{"formula": "Sc3RuIn3Ge2", "sg": "P-62m", "xc": "r2SCAN", "interband ε2 (3 eV)": 24, "interband ε2 (5 eV)": 9.6}
{"formula": "La3SbI3", "sg": "I4132", "xc": "r2SCAN+rVV10", "interband ε2 (0.5 eV)": 49, "interband ε2 (0.75 eV)": 29, "interband ε2 (1 eV)": 13, "interband ε2 (1.25 eV)": 6.2, "interband ε2 (1.5 eV)": 3.8, "interband ε2 (2 eV)": 3.5}
{"formula": "Zr12AuAl3", "sg": "P4/mmm", "xc": "r2SCAN", "interband ε2 (0.5 eV)": 72, "interband ε2 (0.75 eV)": 69, "interband ε2 (1 eV)": 53, "interband ε2 (1.25 eV)": 41, "interband ε2 (1.5 eV)": 34, "interband ε2 (2 eV)": 20}
{"formula": "ScZrFeRu", "sg": "F-43m", "xc": "r2SCAN", "interband ε2 (3 eV)": 22, "interband ε2 (5 eV)": 11}
{"formula": "VWMo", "sg": "Cm", "xc": "r2SCAN", "interband ε2 (3 eV)": 21, "interband ε2 (5 eV)": 21}
{"formula": "NbNi2TeSe", "sg": "Pnma", "xc": "r2SCAN+rVV10", "interband ε2 (0.5 eV)": 11, "interband ε2 (0.75 eV)": 16, "interband ε2 (1 eV)": 17, "interband ε2 (1.25 eV)": 25, "interband ε2 (1.5 eV)": 24, "interband ε2 (2 eV)": 17}
{"formula": "Sr2MgPt3Sb4", "sg": "P-4m2", "xc": "r2SCAN", "interband ε2 (3 eV)": 10, "interband ε2 (5 eV)": 7.6}
{"formula": "ZrIrZn", "sg": "Cmcm", "xc": "r2SCAN", "interband ε2 (0.5 eV)": 29, "interband ε2 (0.75 eV)": 26, "interband ε2 (1 eV)": 23, "interband ε2 (1.25 eV)": 20, "interband ε2 (1.5 eV)": 16, "interband ε2 (2 eV)": 15}
{"formula": "Pt2Ge5", "sg": "C2/c", "xc": "r2SCAN", "interband ε2 (3 eV)": 23, "interband ε2 (5 eV)": 11}
{"formula": "Hf2AlN", "sg": "R-3m", "xc": "r2SCAN", "interband ε2 (0.5 eV)": 29, "interband ε2 (0.75 eV)": 25, "interband ε2 (1 eV)": 21, "interband ε2 (1.25 eV)": 24, "interband ε2 (1.5 eV)": 23, "interband ε2 (2 eV)": 21}
{"formula": "Hf2Ge", "sg": "I4/mcm", "xc": "r2SCAN", "interband ε2 (3 eV)": 15, "interband ε2 (5 eV)": 9.5}
{"formula": "Ca5Pd6Si6", "sg": "Im-3m", "xc": "r2SCAN", "interband ε2 (3 eV)": 9.3, "interband ε2 (5 eV)": 5.5}